Computed values

TaFe₂In in Fm3̄m, #225
functional: HSE06 hybrid DFT
calculated smallest valence-to-conduction band gap at the same k-point: 1.547 eV
G_Hill: 147.6 GPa
E_VRH: 362.6 GPa
stiffness matrix element C11: 399.4 GPa
stiffness matrix element C12: 134.3 GPa
stiffness matrix element C44: 158.5 GPa